Calculated properties

crystal & space group & case & method & remark & result \\
\hline
A15 V$_3$Au & - & Re substitutional on vanadium, 1-in-24 replacement & MACE-MPA-0 (machine-learned potential) & - & substitution energy 0.01 eV \\
C14 Laves phase CaCd$_2$ & - & - & DFT-HSE06 & - & mean density of states in a window of roughly ±0.4 eV centred on E$_F$ 0.384 states/eV per atom \\
orthorhombic Pt$_4$Se$_3$SO$_{16}$ & #44 & - & DFT-r2SCAN & doubtful: the cell and its end members may not have kept one structure & formation energy referenced to the Cmcm phases of PtSeO$_4$ and PtSO$_4$ 1.678 meV atom⁻¹ \\
In2Ga6AsP3Sb4 & Fmm2 & - & DFT-HSE06 & - & V/N 26.2 Å3/atom \\
rhombohedral MoWO$_3$ & #161 & - & DFT-HSE06 & - & calculated band gap 0.00 eV \\
monoclinic AuCu$_2$In$_4$ & #12 & (100) face, 3.6 Å thick film & HISS & - & calculated band gap 0.00 eV \\
tetragonal Ba$_2$TiRuO$_6$ & #123 & neutral antisite Ru on the Ti sublattice, 40-atom host supercell & HSEsol & - & total spin magnetic moment of the cell 10 μB; maximum site-projected spin moment 1.267 μB \\
CaLa2Ir & R-3m & (11-20) surface, 8.3 Å film & optB88-vdW & - & electron work function 2.14 eV \\
orthorhombic Y$_2$Au & #62 & (001) face, 13.3 Å thick film & r²SCAN+D3(BJ) & - & surface energy per unit area 1.37 J/m^2 \\
trigonal Zr$_3$VIn$_2$C$_2$ & #156 & (11$\bar{2}$0) face, 4.9 Å thick film & DFT-PBEsol & - & mean density of states in a window of roughly ±0.2 eV centred on E$_F$ 0.747 states/eV per atom \\
trigonal NaLiBe$_2$As$_2$ & #164 & - & DFT-PBEsol & - & ΔE$_f$ -0.41 eV atom⁻¹ \\
orthorhombic ordered In$_{0.875}$Ga$_{0.125}$As & #35 & neutral antisite In on the As sublattice (site 1 of 4), 32-atom host supercell & DFT-r2SCAN & - & average displacement of first-nearest-neighbor atoms away from the defect site 0.094 Å; maximum displacement of a host atom from its unrelaxed position 0.114 Å \\
orthorhombic ZrSc$_2$Pt$_3$Zn$_3$ & #38 & - & DFT-PBEsol & - & V/N 16.9 Å3/atom \\
tetragonal RaCrS$_2$ & #129 & - & DFT-HSE06 & - & maximum site-projected spin moment 3.532 μB \\
tetragonal NiAu$_3$ & #123 & (110) face, 8.2 Å thick film & DFT-r2SCAN & - & calculated band gap 0.00 eV \\
orthorhombic CaPbO$_3$ & #62 & (100) face, 5.9 Å thick film & HISS & - & ionisation energy 7.09 eV \\
monoclinic Ti$_3$Fe$_5$RuSi$_2$Ge & #8 & - & WC & doubtful: it includes the strain energy of another functional's geometry & formation energy referenced to the Imm2 phases of Ti$_3$Fe$_5$RuSi$_3$ and Ti$_3$Fe$_5$RuGe$_3$ -0.348 meV atom⁻¹ \\
monoclinic BiSe$_2$ & #12 & two-dimensional structure, 2-layer & rVV10 & - & cleaving energy 0.59 J/m^2 \\
monoclinic Sr$_3$MgIn & #15 & Cd substitutional on In, 1-in-6 replacement & DFT-HSE06 & - & mean density of states in a window of roughly ±0.4 eV centred on E$_F$ 0.624 states/eV per atom \\
SnGe6Si & R3 & neutral Ge-on-Sn antisite, 32-atom cell, from the pure elements & PET-MAD-S 1.6 (machine-learned potential) & - & E$_{form}$ 0.61 eV \\
trigonal Rb$_2$NaMnH$_6$ & #164 & (11$\bar{2}$0) face, 8.9 Å thick film & HISS & - & ionisation energy 4.13 eV \\
orthorhombic HfSiC$_2$ & #26 & - & PET-OMat-S (machine-learned potential) & - & ΔE$_f$ -0.18 eV atom⁻¹ \\
orthorhombic BaTiO$_3$ & #20 & Gd substitutional on Ba (site 1 of 2), 1-in-6 replacement & DFT-PBEsol & doubtful & total spin magnetic moment of the cell 6.696 μB; maximum site-projected spin moment 6.827 μB \\
Ag4Cu & R-3m & (0001) surface, 11.4 Å film & DFT-HSE06 & doubtful: it includes the strain energy of another functional's geometry & surface energy per unit area 0.78 J/m^2 \\